[r2SCAN+rVV10] bare Mo(110), band of the rock of CH3 bonded to Mo and Si (the 2nd highest in wavenumber of 3 such; 2 modes per cell) at the reacting site before the step Cl* + SiMe3* → SiMe3Cl (earlier: SiMe3Cl dissociates at its bond to Cl), 1.1 nm² cell (remark: such values missed their lab check in r2SCAN+rVV10): min. harmonic freq. in the band = 747 1/cm, upper end of the band's harmonic frequency range = 767 1/cm